Computed values

When monoclinic K₂SnGe₂O₇ [#15] (gap: HSE06, wavelength: 589, thickness: 500) is calculated with r²SCAN with independent particles and HSE06's gap, at long wavelengths, the zero-frequency IPA refractive index n(0) is 1.74 and the long-wavelength birefringence in the independent-particle approximation is 0.029.
When cubic Cs₂KMoF₆ [#225] (gap: HSE06, wavelength: 589, thickness: 500) is calculated with r²SCAN with independent particles and HSE06's gap, at long wavelengths, the zero-frequency IPA refractive index n(0) is 1.53 and the long-wavelength birefringence in the independent-particle approximation is 0.000.
We ran r²SCAN+rVV10 with independent particles and HSE06's gap, at long wavelengths on Li2ZnSiS4 [Pc] (gap: HSE06, wavelength: 1030, thickness: 500) and found that its zero-frequency IPA refractive index n(0) is 2.11 and its long-wavelength birefringence in the independent-particle approximation is 0.018.
When Sn2Sb2Te5 [P-3m1] (gap: HSE06, wavelength: 589, thickness: 500) is calculated with r²SCAN+rVV10 with independent particles and HSE06's gap, at long wavelengths, the zero-frequency IPA refractive index n(0) is 6.75 and the long-wavelength birefringence in the independent-particle approximation is 0.482.